Q: What does PET-OMAD-S (machine-learned potential) give for a (100)-oriented surface of VW3Ge2Si6 (C2/m) (3.9 Å thick film)?
A: The surface energy per unit area is 2.1 J/m².